transition-state theory on rev-vdW-DF2//r²SCAN+rVV10 predicts that the etch step (*O)3Si(OH) + HF(g) → (*O)3SiF + H2O(g) (HF replacing OH, with a neighbouring group of the surface as the proton's relay) on hydroxylated low-cristobalite SiO2(101) with 4.9 non-geminal silanols per nm² (surface area of 1.63 nm² per cell) (remark: r2SCAN+rVV10 missed its lab check on barriers) has a log10(rate/s⁻¹) per free site, from the gas at 1 Torr and 25 °C of -18.2, a log10(rate/s⁻¹) per free site, from the gas at 1 Torr and 250 °C of -9.9, a log10(rate/s⁻¹) per free site, from the gas at 1 Torr and 600 °C of -5.4, a log10 of the rate constant (s⁻¹) from the adsorbed state at 25 °C of -18.0, a log10 of the rate constant (s⁻¹) from the adsorbed state at 250 °C of -5.3 and a log10 of the rate constant (s⁻¹) from the adsorbed state at 600 °C of 1.4. RPBE gives an ordered alloy formed by replacing 1 out of every 16 Si atoms with C in Si (Fd-3m) (F-43m Si15C cell, zero net charge, [111] tensile loading, transverse and shear stresses relaxed) a true stress σ at a tensile strain of 1% of 1.76 GPa, a true stress σ at a tensile strain of 2.5% of 4.31 GPa, a true stress σ at a tensile strain of 5% of 8.22 GPa, a true stress σ at a tensile strain of 7.5% of 11.4 GPa, a true stress σ at a tensile strain of 8.8% of 12.2 GPa and a true stress σ at a tensile strain of 10% of 12.7 GPa.